Calculated properties

We ran RPBE//r2SCAN+rVV10 on the etch step (*O)SiF3 + H(g) → *O• + SiHF3(g) (H• breaking the last Si-O back bond, from the Si side; once the site has reacted with 2 HF) on a-SiO2 surface, F surface density 4.1 nm⁻² (one Si at the site coordinated before the step to F at 1.56, 1.57 and 1.57 Å and O at 1.60 Å, 1.45 nm² simulation cell) (remark: r2SCAN+rVV10 missed its lab check on barriers; one patch of a glass that a learned potential made; one site of one small amorphous model; other bonds change too; semilocal DFT tends to lower or remove radicals' barriers; the surface is metastable, as it has a lower form) and found that its activation energy barrier, intermediate as reference is 1.82 eV, its transition state energy with respect to the separated reactants is 1.87 eV, its activation energy of the reverse reaction, measured from an intermediate is 1.47 eV and its Ea,overall (largest rise from any state to a later one, incl. desorption) is 1.87 eV.
We ran r2SCAN+rVV10 on the etch step (*Ge)2(*GeH)Ge(OH) + HF(g) → (*Ge)(*GeH)GeF(OH) + *GeH (HF breaking the Ge-Ge back bond) on (2×1)-reconstructed Ge(100) surface with one OH/H pair on every dimer and all OH on the same side of the row (at the Ge whose 2.44 Å bond ruptures, initially bound to O at 1.80 Å and to Ge at 2.44, 2.45 and 2.52 Å, lateral cell area 1.28 nm²) (remark: this method missed its lab check on barriers) and found that its forward barrier from the adsorbed state is 1.84 eV, its TS energy relative to isolated reactants is 1.01 eV and its back-reaction barrier is 1.14 eV.
When the reaction N-H* + VCl4 → N-VCl3* + HCl (first ligand exchange) on NH2/NH-terminated β-Si3N4(0001) (6.0 NH2 nm⁻², 6.0 NH nm⁻²) (in-plane supercell area 1.50 nm²) is calculated with HSE06-D3(BJ)//r2SCAN+rVV10 with a ωB97M-V cluster correction (remark: r2SCAN+rVV10 missed its lab check on barriers; a lower path may exist), the Ea (relative to the adsorbed state) is 1.11 eV, the ETS relative to separated reactants is -0.02 eV and the Ea,overall incl. desorption (largest energy increase from any state to a later one) is 1.11 eV.
When the reaction N-H* + ZrCp(NMe2)3 → N-Zr(C5H5)(NMe2)2* + HNMe2 (first ligand exchange) on Si(100)-2×1 saturated with coadsorbed NH2 and H (one pair per dimer, all NH2 on one side of the row) (A_cell = 1.18 nm²) is calculated with HSE06-D3(BJ)//r2SCAN+rVV10 with a ωB97M-V cluster correction (remark: r2SCAN+rVV10 missed its lab check on barriers), the forward barrier from the adsorbed state is 0.49 eV, the TS energy relative to isolated reactants is -0.31 eV, the back-reaction barrier from the surface-bound products is 0.73 eV and the overall ΔE‡ including the desorption step (greatest rise from any state to any that follows it) is 0.49 eV.